First-principles data

PET-OMAD-S (machine-learned potential) run on ordered Si₁.₅Ge₀.₅C (space group C222₁, no. 20), (110) slab, 9.1 Å thin film finished: surface energy per unit area = 1.47 J m-2
PBEsol+D3(BJ) run on PbSiGe₂ (space group R3m, no. 160), (11-20) slab, 10.4 Å thin film (remark: doubtful: it includes the strain energy of another functional's geometry) finished: surface energy per unit area = 0.89 J m-2
DFT-PBE run on NaKTe (space group Pnma, no. 62), (001) slab, 9.4 Å thin film finished: surface energy per unit area = 0.26 J m-2
SevenNet-0 (machine-learned potential) run on TaW (space group Cmmm), (010) surface, 9.3 Å film finished: surface energy per unit area = 2.67 J m-2